DFT results

When an O atom (bonded to 1 In, 1 Ga and 2 Zn; 3.35 Å from the defect) at interstitial H (charge +1; as a hydroxyl; nearest metals Ga at 2.4 Å, Zn at 2.6 Å, Ga at 2.6 Å, Ga at 3.1 Å and Zn at 3.1 Å) in amorphous InGaZnO4 is calculated with HSE06 on r²SCAN geometries (remark: such values missed their lab check; a learned potential made the glass), the ¹⁷O quadrupole coupling constant (C_Q) is 3.07 MHz.